Simulation summary

amorphous In-Ga-Zn-O (In:Ga:Zn = 2:1:1), O atom (neighbours Ga at 1.88 Å (which has 4 O), In at 2.11 Å (6 O), In at 2.12 Å (6 O); 2.48 Å from the defect) at an O vacancy (charge +1; the missing O was bonded to 1 In, 2 Ga and 1 Zn; nearest metals Ga at 1.8 Å, Ga at 1.9 Å, In at 2.2 Å, Zn at 2.2 Å and In at 3.7 Å) / LAK on r²SCAN geometries (remark: a learned potential made the glass; this form is never the stable one in HSE06) / s contribution to the local spin moment in the PAW sphere 0.007 electrons / atomic p spin population (PAW sphere) 0.063 electrons
NH2 adsorbed on amorphous Si2N2O with 1.7 NH2, 3.4 OH and 3.4 NH per nm², coverage 0.85 per nm², intact / r²SCAN+rVV10 (remark: not checked against measurements; one small patch, and a learned potential made the glass; the surface is metastable, as it has a lower form; a bond of the surface opens) / adsorbate binding energy Eb (more negative = stronger binding) -1.48 eV
gaseous CoCl3, name: cobalt trichloride / CCSD(T)//ωB97X-D3(BJ) (remark: not checked against measurements; not a one-electron transition, so may not be a spectrum's first strong band) / VDE of the anion 4.88 eV
low quartz (silica), B-for-Si substitution paired with an interstitial Cu atom, charge -1, spin 1/2, about C2 symmetry, nucleus: O with 2 Si at 1.60 to 1.71 Å, 2.57 Å from the atom with the most spin, mean of 2 alike / PBEsol on HSE06 geometries (remark: this charge is never the stable one) / ¹⁷O isotropic hyperfine coupling constant -99.4 MHz / anisotropic ¹⁷O hyperfine coupling constant b (A∥ = a + 2b) -23.1 MHz / quadrupolar coupling constant χ of oxygen-17 -4.21 MHz / local spin population from Voronoi analysis 0.151 electrons
amorphous In-Ga-Zn-O (In:Ga:Zn = 1:3:2), O atom (bonded to 1 Ga and 3 Zn at 1.87 to 2.15 Å), defect-free, quenched sample 1 / HSE06 on r²SCAN geometries (remark: such values missed their lab check; a learned potential made the glass) / oxygen-17 quadrupolar coupling C_Q -3.11 MHz
molybdenum (Mo) (Im-3m, #229), in shear on (123) along [11-1], other stresses relaxed / DFT (r2SCAN) / minimum Mo–Mo distance at maximum stress among atoms that are neighbors in the unstrained crystal 2.65 Å / max. Mo-Mo interatomic distance at max. stress (zero-strain neighbor list) 3.43 Å
interstitial oxygen in amorphous indium gallium oxide (In:Ga = 3:1), at a site where it rests at charge 0 as a peroxide ion, with O bonded to In at 2.23 Å, In at 2.24 Å, and O bonded to In at 2.07 Å, In at 2.17 Å, Fermi level at the conduction band minimum, against ½O2 / HSE06 (relaxed in HSE06) (remark: a learned potential made the glass; not checked against measurements, and a related check on crystals missed; one site in one model) / formation energy in charge state 0 0.77 eV / formation energy in charge state -1 0.67 eV / formation energy in charge state -2 -0.62 eV
hydroxylated h-La2O3(0001) (10.0 OH nm⁻²), band of the O-H stretch of OH bonded to two La (mixed with the O-H stretch of OH bonded to three La; one mode per cell), 1.2 nm² cell / r²SCAN+rVV10 (remark: not checked against measurements; one of several forms of this termination) / IR band intensity per simulation cell (electric field along the surface normal) 1.4 km/mol
diamond cubic silicon, substitutional Zn paired with an interstitial H atom, charge 0, spin 1/2, about C1 symmetry, nucleus: Si with 4 Si at 2.36 to 2.37 Å, 3.76 Å from the atom with the most spin / hybrid DFT (HSE06) (remark: probably depends on the cell's size; the isotropic part lacks core polarization) / smallest-magnitude principal value of the ²⁹Si hyperfine tensor -4.86 MHz / ²⁹Si hyperfine parameter A2 (principal values ordered by magnitude) -5.41 MHz / ²⁹Si A-tensor eigenvalue of greatest magnitude -18.9 MHz
the aqueous conversion of [MoO2(C2H2O3)(OH)(H2O)]⁻ (distorted octahedral, singlet, ligand bound by 1 alcohol O and 1 carboxyl O) to [MoO2(C2H2O3)(OH)]⁻ (square pyramidal, singlet, ligand bound by 1 alcohol O and 1 carboxyl O), balanced by liquid water; ligand, in any protonation state: glycolate / ωB97M-V/SMD//B3LYP-D4 with no outer waters (remark: not checked against measurements) / Gibbs energy change under standard-state conditions at 25 °C -7.1 kJ mol⁻¹
silicon substituting for ruthenium at the Σ9 (221)[1-10] symmetric tilt grain boundary in CsCl-type RuAl, one solute atom per 0.80 nm² / RPBE (remark: not checked against measurements) / impurity segregation energy at the most favourable site with respect to a substitutional lattice site in bulk RuAl (negative = exothermic) -1.44 eV
t-HfO2 (101) slab in vacuum (P42/nmc, 5 cation layers), indexed on a 3.6 × 3.6 × 5.2 Å cell, with 1 × (3 O replaced by 2 N) on each face per 45 Å² cell / r²SCAN+rVV10 (remark: not checked against measurements; it may have no barrier to the lower form; only metastable) / bulk-referenced out-of-plane strain between cation planes 1 and 2 (labeled from the surface, two-face average) -2.6 % / bulk-referenced out-of-plane strain between cation planes 2 and 3 (labeled from the surface, two-face average) 1.4 %
ZnO (P63mc) with Hf on 6.25% of the Zn sites (2.6×10²¹ cm⁻³), periodic array of neutral dopants, at the undoped r2SCAN lattice, no spin-orbit coupling / HSE06 on r²SCAN geometries (remark: not checked against measurements) / impurity scattering potential for electrons (rms matrix element times cell volume) at q = 0.60 Å⁻¹ and 1.05 eV from the conduction band edge 44 eV Å³
NiSi (Pnma), Ge migration by the interstitial mechanism, axes b < a < c / DFT (r2SCAN) / Bader charge on Ge at the saddle point -0.40 e / transition-state germanium magnetic moment 0.0 μ_B / defect relaxation volume in the saddle-point configuration 21.6 Å^3 / minimum Ge-Si distance at the transition state 2.30 Å / minimum Ge-Ni distance at the transition state 2.34 Å
amorphous In-Ga-Zn-O (In:Ga:Zn = 2:3:1), O atom (neighbours Ga at 1.83 Å (which has 4 O), Ga at 1.96 Å (4 O), Ga at 2.00 Å (5 O); 2.84 Å from the defect) at an O vacancy (charge +1; the missing O was bonded to 1 In and 2 Ga; nearest metals Ga at 1.9 Å, In at 2.6 Å, Ga at 2.8 Å, In at 3.2 Å and Ga at 3.5 Å) / DFT (r2SCAN) (remark: not checked against measurements; a learned potential made the glass; it may ionize in a larger cell; this form is never the stable one in HSE06) / ¹⁷O isotropic hyperfine coupling constant -82.0 MHz / ¹⁷O hyperfine principal value (smallest in magnitude) -75.0 MHz / intermediate-magnitude principal value of the ¹⁷O hyperfine tensor -75.0 MHz / largest-magnitude principal value of the ¹⁷O hyperfine tensor -96.0 MHz
Ti2CN (I4_1/amd, #141), Si-for-Ti substitution, an ordered alloy / RPBE on r²SCAN geometries (remark: not checked against measurements) / solution energy of Si relative to bulk Si and bulk Ti 3.76 eV
aqueous [Al(OH)4]⁻, tetrahedral, singlet / ωB97M-V/SMD//B3LYP-D4 with no outer waters / lowest Al–OH Wiberg bond index 0.59 / max. WBI(Al–OH) 0.60
amorphous In-Ga-Zn-O (In:Ga:Zn = 3:1:1), mean spectrum of 32 random O atoms, defect-free, 1 eV broadening, energy scale calibrated to ZnO's measured peak / r²SCAN with a full core hole (remark: not checked against measurements; a learned potential made the glass) / O K-edge absorption cross section at the 1st of 2 peaks 0.91 Mb / σ_peak (O K-edge, 2nd of 2 peaks) 0.76 Mb
bare Ru(0001), C atom (bonded to 3 H and N; one of 8 alike) of intact adsorbed Ta(NMe2)5, coverage 0.99 per nm² / r²SCAN ΔSCF on r²SCAN+rVV10 geometries (remark: its lab check passed, but had no case like this; at best metastable, as a reacted form is lower) / C 1s binding energy (referenced to the Fermi level, calibrated to one measured line) 285.45 eV
gaseous NiO, name: nickel monoxide / binary-encounter-Bethe (BEB) theory on Hartree-Fock orbitals with an ωB97M-V threshold (remark: not checked against measurements; its ionization threshold is unsure; Hartree-Fock's electronic state may differ from DFT's) / total electron-impact ionization cross section Q_ion(70 eV) 4.02 Å² / total electron-impact ionization cross section Q_ion(100 eV) 4.13 Å² / total electron-impact ionization cross section Q_ion(200 eV) 3.74 Å² / total electron-impact ionization cross section Q_ion(500 eV) 2.55 Å² / total electron-impact ionization cross section Q_ion(1000 eV) 1.67 Å²
TaNi3 (P2_1/m, #11), r2SCAN structure, axes a < b < c / PBEsol + Boltzmann transport with a constant mean free path (remark: not checked against measurements) / [ρ(B) − ρ(0)]/ρ(0) (orbital, B ⊥ J, mean of three axes, Bλ = 100 T nm) 1.2 % / [ρ(B) − ρ(0)]/ρ(0) (orbital, B ⊥ J, mean of three axes, Bλ = 1000 T nm) 45 % / longitudinal orbital MR ratio [ρ(B) − ρ(0)]/ρ(0) at Bℓ = 100 T nm, three-axis mean 0.56 % / longitudinal orbital MR ratio [ρ(B) − ρ(0)]/ρ(0) at Bℓ = 1000 T nm, three-axis mean 15 %
an isolated pair of neutral Ne and Ru atoms, lowest electronic state found, spin-unrestricted / scalar-relativistic Hartree-Fock (remark: unlike r2SCAN's) / twice the total spin projection (2S_z) at 0.2 Å 4 / twice the total spin projection (2S_z) at 0.25 Å 4 / twice the total spin projection (2S_z) at 1.6 Å 4
zinc telluride (ZnTe) (F-43m, #216), Mg on Zn's site at the coherent twin boundary on (111), a rotation twin, charge 0 / DFT (r2SCAN) / Bader charge of Mg at the site nearest the fault plane 1.60 e / d_min(Mg–X) at the site nearest the fault plane, X = any neighboring atom 2.759 Å / Bader charge of Mg far from the fault 1.60 e / shortest bond length of Mg in the bulk-like region away from the fault 2.757 Å / relaxation volume at a bulk-like site far from the fault plane 10.0 Å^3
isolated neutral Al–Fe atom pair, lowest electronic state found, positive if the Fe end is positive / scalar-relativistic r²SCAN / dipole at 1.6 Å internuclear separation 0.25 D / dipole at 1.8 Å internuclear separation 0.72 D / dipole at 2 Å internuclear separation 1.14 D / dipole at 2.2 Å internuclear separation 1.05 D